formula  functional  remark  adsorption free energy in the harmonic approximation at 200 °C and 10 Pa [eV]  adsorption free energy in the harmonic approximation at 300 °C and 10 Pa [eV]  adsorption free energy in the harmonic approximation at 400 °C and 10 Pa [eV]
Al(N(CH3)2)2Cl on Al/Ni-terminated NiAl(110)  optB88-vdW//rev-vdW-DF2  the same calculation in rev-vdW-DF2 missed its lab check on binding energies  -1.20  -0.88  -0.57